Simulation summary

r2SCAN+rVV10 predicts that an SnS-type monolayer of Si2STe (Si and S above, Si and Te below) (uniform polarization reversal at fixed lattice, at the transition state) (remark: not checked against measurements) has a d_min(Si–S) for Si with CN = 5 of 2.18 Å, a longest Si-S distance for 5-coordinate Si of 3.49 Å, a d_min(Si–Te) for Si with CN = 5 of 2.66 Å and a longest Si-Te distance for 5-coordinate Si of 3.27 Å.